Computed values

According to rev-vdW-DF2, HfSSe (C2/m, No. 12) has a ΔE_f of -1.61 eV per atom. According to DFT-r2SCAN, WTiN2 (P4/mmm, No. 123) (remark: doubtful: it includes the strain energy of another functional's geometry) has a ΔE_f of -0.90 eV per atom. According to DFT-PBEsol, Pb3HfTi2O9 (Cmm2) has a ΔE_f of -2.50 eV per atom. According to MACE-MPA-0 (machine-learned potential), Ti2ScAlO6 (P4/mmm) has a ΔE_f of -2.25 eV per atom. At the PET-MAD-S 1.6 (machine-learned potential) level, YScInN3 (P3m1) shows a ΔE_f of -1.37 eV per atom. According to LAK, AlInPSb (P3m1, No. 156) (remark: doubtful: it includes the strain energy of another functional's geometry) has a ΔE_f of -0.34 eV per atom. At the rVV10 level, CSi11 (P3m1, No. 156) (remark: doubtful: it includes the strain energy of another functional's geometry) shows a ΔE_f of 0.16 eV per atom. At the DFT-PBEsol level, Ag2KInF6 (Fm-3m) shows a ΔE_f of -1.70 eV per atom. According to DFT-PBEsol, SnCd2SiO6 (R3, No. 146) has a ΔE_f of -1.79 eV per atom. According to DFT (LDA), ReWS3Se (P3m1, No. 156) (remark: doubtful: it includes the strain energy of another functional's geometry) has a ΔE_f of -0.63 eV per atom. According to SevenNet-0 (machine-learned potential), LiCaO2 (P4/mmm, No. 123) has a ΔE_f of -1.95 eV per atom. According to SevenNet-0 (machine-learned potential), NiZr3Si4 (Pm, No. 6) has a ΔE_f of -0.71 eV per atom. According to DFT-PBEsol, SnTiSr2O6 (I4/m, No. 87) (remark: doubtful: it includes the strain energy of another functional's geometry) has a ΔE_f of -2.77 eV per atom. At the MS2 level, SiGe (Imm2, No. 44) (remark: doubtful: it includes the strain energy of another functional's geometry) shows a ΔE_f of 0.03 eV per atom. According to r2SCAN+D3(BJ), K2Hg3Si2S8 (C2) has a ΔE_f of -0.85 eV per atom. According to DFT (LDA), Zn6VNb (P4/mmm, No. 123) (remark: doubtful: it includes the strain energy of another functional's geometry) has a ΔE_f of -0.08 eV per atom. According to r2SCAN+D4, BiLiS3 (R-3c, No. 167) (remark: doubtful: it includes the strain energy of another functional's geometry) has a ΔE_f of -0.27 eV per atom. According to DFT-r2SCAN, HfTaC2 (P4/mmm) has a ΔE_f of -0.98 eV per atom. According to DFT-PBE, Re6ScGe6 (P6/mmm, No. 191) has a ΔE_f of 0.12 eV per atom. At the DFT (LDA) level, BiAg3 (Pmm2, No. 25) (remark: doubtful: it includes the strain energy of another functional's geometry) shows a ΔE_f of 0.16 eV per atom. According to PET-OMat-S (machine-learned potential), Mo2Hf3N5 (R-3m, No. 166) has a ΔE_f of -1.19 eV per atom. According to DFT-r2SCAN, Na6S5O (P3) (remark: doubtful: it includes the strain energy of another functional's geometry) has a ΔE_f of -1.06 eV per atom. According to DFT-PBEsol, In2Al2AsSb3 (Pmm2) has a ΔE_f of -0.12 eV per atom. At the SevenNet-0 (machine-learned potential) level, HfZr2SiO8 (Pmm2) shows a ΔE_f of -2.94 eV per atom.